Simulation summary

Na₅Pb₂Cl₁₃ (space group P-1, no. 2); r2SCAN+rVV10; ρ 3.07 g/cm^3; signed distance to the hull of all other phases (positive above) 61 meV atom⁻¹; crystal binding energy relative to isolated atoms 2.94 eV/atom